Computed values

bare GaAs(001)-c(4×4) (β structure), neutral O atom on As's site, periodic surface cell, 1.28 nm² by r2SCAN+rVV10 (remark: this method missed its lab check; includes a rearrangement of the surface; the dopant has lost some of that site's bonds) → energy change on moving the substituent from the eighth atomic layer to the outermost layer (negative if favourable) 0.14 eV, segregation energy from the eighth atomic layer to the second atomic layer (a fourfold site next to two anions) (negative if favourable) -0.65 eV, segregation energy from the eighth atomic layer to the second atomic layer (a threefold site next to one anion) (negative if favourable) -1.15 eV, ΔE_seg from layer 8 to layer 6 (negative values favour segregation) -0.08 eV